formula; space group; system; functional; remark; result; measured
CuInSSe; Cc; -; optB88-vdW; doubtful: it includes the strain energy of another functional's geometry; E_form -0.55 eV atom⁻¹; -
delafossite CuInO2; R-3m; (10-10) surface, 4.8 Å film; PBE; -; work function Φ 5.48 eV; -
VPBr; P63mc; -; LDA; -; net magnetization 0.06 μ_B/atom; -
La4Ti5Te3O24; P1; -; B3LYP; -; "computed maximum gap around the Fermi energy 3.194 eV; computed energy of the lowest unoccupied state relative to the highest occupied state 3.194 eV"; -
rock-salt RbCl; Fm-3m; (001) surface, 16.4 Å film; PBEsol; -; "mean nearest-neighbour distance 3.252 Å; height difference between the highest and lowest nuclei in the film 13.07 Å; smallest interatomic separation 3.238 Å"; -
ordered Hf0.5Zr0.5N(11-20) slab; P-6m2; 9.5 Å film; PBEsol; doubtful: it includes the strain energy of another functional's geometry; surface formation energy 2.76 J m-2; -
monoclinic HfO2; P21/c; -; HSE06@PBE; -; computed Eg 5.86 eV; band gap 5.7 eV (monoclinic)
Ni4InSb; P-6m2; -; PBE; -; lowest zone-center optical phonon frequency (negative if imaginary) 50.54 cm^-1; -